Formula & System & Functional & Remark & E_seg^FS (substitutional site in bulk Rh → most stable site on either fracture surface, negative = bound) [eV] \\
\hline
Rh(Nb) Σ11 (113)/[1-10] symmetric tilt grain boundary, fcc Rh host with Nb at the boundary & area per solute atom of 0.84 nm² & r2SCAN & not checked against measurements & -0.07 \\